- Li₆AsPO₈ [P23, cubic]: SevenNet-l3i5 (machine-learned potential) lowest optical phonon frequency at Γ (imaginary shown as negative) 85.57 cm-1